r2SCAN with half a core hole predicts that an O atom (neighbours Zn at 1.89 Å (which has 4 O), In at 2.06 Å (5 O), In at 2.10 Å (5 O)) in InGaZnO₄ (amorphous, low density, 4.75 g/cm³) (defect-free, quenched sample 5, 1 eV broadening, energy scale calibrated to ZnO's measured peak) (remark: such values missed their lab check; a learned potential made the glass) has an O K-edge absorption onset at a cross section of 0.25 Mb of 531.43 eV, an O K-edge XAS centroid (528–548 eV) of 538.44 eV, an energy of the 1st of 3 peaks in the oxygen K-edge X-ray absorption spectrum of 533.6 eV, a position of the 2nd of 3 oxygen K-edge absorption peaks of 536.2 eV and an energy position of peak 3 of 3 in the O K-edge absorption spectrum of 538.3 eV.
HSE06 predicts that a nearest-neighbor Sb_Si–Te_Si pair in Si-I (in its lowest form at each charge) has a relaxation volume in charge state 0 of 21.6 Å^3, a slope of the defect formation energy versus biaxial strain in the (001) plane (tensile positive) for charge state 0 of -166 meV/%, a strain derivative of the defect formation energy for uniaxial stress along [110] (tensile strain positive), charge state 0, minimum over defect orientations of -93 meV/% and a maximum ∂E_form/∂ε over orientations, uniaxial tension along [110] with lateral relaxation, charge state 0 of -62 meV/%.
DD-PBE0 on HSE06 geometries gives a nearest-neighbor Ga_Zr–V_O pair in monoclinic ZrO₂ [P2₁/c, #14] (charge +2, spin 1/2, on the O site with 3 Zr at a mean 2.09 Å, about C1 symmetry, nucleus: Zr with 7 O at 2.04 to 2.28 Å, 4.7 Å from the atom with the most spin) (remark: the isotropic part is numerically unsure by about 3 MHz; the isotropic part lacks core polarization) an isotropic ⁹¹Zr HFCC of -3.10 MHz.
r2SCAN with a full core hole predicts that an O atom (neighbours Ga at 1.83 Å (which has 4 O), Ga at 1.85 Å (4 O), Zn at 1.97 Å (4 O)) in amorphous Ga-Zn oxide (Ga:Zn = 2:1) (defect-free, quenched sample 5, 1 eV broadening, energy scale calibrated to ZnO's measured peak) (remark: such values missed their lab check; a learned potential made the glass) has an O K-edge absorption onset at a cross section of 0.25 Mb of 532.96 eV, an O K-edge XAS centroid (528–548 eV) of 538.71 eV, an energy of the 1st of 3 peaks in the oxygen K-edge X-ray absorption spectrum of 534.6 eV, a position of the 2nd of 3 oxygen K-edge absorption peaks of 536.2 eV and an energy position of peak 3 of 3 in the O K-edge absorption spectrum of 545.8 eV.
ωB97X-D3(BJ) predicts that the pre-reaction complex of the gas-phase ligand exchange GaH₂(C₂H₅) + AlH₃ → GaH₃ + AlH₂(C₂H₅) (singlet) has a S − S(separated reactants) at 298 K and 1 bar of -156.8 J/(mol K), a bond length d_Ga–Al of the additional bond between the two reacting species of 2.58 Å, a Mayer bond order (MBO) of the additional Ga–Al bond linking the reactants of 0.36, a bond length d_H–Al of the additional bond between the two reacting species of 1.74 Å, a Mayer bond order (MBO) of the additional H–Al bond linking the reactants of 0.50 and a Hirshfeld charge of the first reactant fragment of 0.05 e.
PBE0-D3(BJ) on r2SCAN+rVV10 geometries predicts that the reaction Si-Si + H2 → Si-H + H-Si of one molecule with one Si-Si bond in SiN:H (Si-rich, amorphous, H content 13 at.%, model Si₅₂N₅₆H₁₆) (at the bond with the lowest transition state found) (remark: barely checked against measurements; the glass is a bond-switching model; probably about 0.2 eV too low, to judge by coupled cluster on molecules) has an E_act with respect to the molecule's most favorable state next to the bond of 1.46 eV.
r2SCAN+rVV10 with PBEsol's Born charges and ε∞ predicts that BaTiO₃ in the perovskite structure with 2 Ca and 2 Hf substituting for Ba and Ti, respectively, per 8 f.u. (one quasi-random cell, stress-free, space group Cm, pseudocubic axes a ≤ b ≤ c, single domain at 0 K and fixed strain) (remark: this method missed its lab check; the field probably drives it into or near another form; the cell is polar, so this may be a frozen ferroelectric's response) has a differential permittivity along b averaged over fields from −1 to +1 MV/cm of 146, an induced dipole moment per unit volume along b at 1 MV/cm (dielectrically stiffer sense) of 4.53 μC/cm², a b-axis energy storage density (ESD) at 1 MV/cm in the stiffer sense of 2.16 J/cm³, an induced polarization along b at 1 MV/cm for the field polarity with the larger response of 21.09 μC/cm² and a volumetric capacitive energy density at 1 MV cm⁻¹ along b, for the field sign giving the larger induced polarization of 11.59 J/cm³.
r2SCAN ΔSCF on r2SCAN+rVV10 geometries predicts that a C atom (bonded to 2 H and 2 C) of intact adsorbed CpH on bare Rh(111) surface (coverage 1.01 per nm²) (remark: its lab check passed, but had no case like this) has a C 1s binding energy (referenced to the Fermi level, calibrated to one measured line) of 284.21 eV.
r²SCAN gives the (100) surface of TiAl [P4/mmm] (L10 structure, 15.9 Å slab, relaxed in the 1×1 cell, cut between atomic planes 1.99 Å apart, with Ti and Al outermost on both sides, for the Ti atom 0.02 Å below the outermost atom) (remark: r2SCAN probably overstates the clean faces' magnetism) a vertical shift from the bulk lattice site (positive towards the vacuum) of -0.04 Å, an in-plane displacement from the bulk position of 0.00 Å, a QTAIM atomic charge of 0.76 e, a nearest-neighbour Ti-Ti distance of 2.763 Å and an atomic moment μat of 0.73 Bohr magnetons.
collision-limit rate theory on PW6B95-D3(BJ)//ωB97X-D3(BJ) gives the gas-phase ligand exchange CoCl2 + Al(C2H5)3 → Co(C2H5)Cl + Al(C2H5)2Cl (remark: not checked against measurements; no saddle was found, and the real rate may be far lower; one step's saddle wasn't found in DFT; the pair may be trapped as a complex) a log10 rate constant (upper bound, cm3 molecule-1 s-1, 100 °C, high-P limit) of -9.5, a log10 rate constant (upper bound, cm3 molecule-1 s-1, 200 °C, high-P limit) of -9.5, a log10 rate constant (upper bound, cm3 molecule-1 s-1, 300 °C, high-P limit) of -9.5 and a log10 rate constant (upper bound, cm3 molecule-1 s-1, 400 °C, high-P limit) of -9.4.
r2SCAN with HSE06 band edges predicts that a vanadium-on-Si substitution in ZrSiO₄ [I4₁/amd, #141] (with the pure elements as reservoirs) (remark: not checked against measurements) has a defect formation energy at mid-gap of 1.78 eV and an energetically most favorable charge state, Fermi level halfway between VBM and CBM of 1 e.
r²SCAN gives an O atom (bonded to 2 Ga and 1 Zn; 2.64 Å from the defect) at an O vacancy holding one H (charge +1; as H on metal; the missing O was bonded to 2 Ga and 1 Zn; nearest metals Ga at 1.7 Å, Ga at 2.2 Å, Zn at 2.7 Å, Ga at 2.9 Å and Ga at 3.5 Å) in amorphous In-Ga-Zn-O (In:Ga:Zn = 1:4:1) (remark: such values missed their lab check; a learned potential made the glass) a NQCC C_Q for ¹⁷O of 5.46 MHz and an asymmetry parameter of the nuclear quadrupole interaction of 0.44.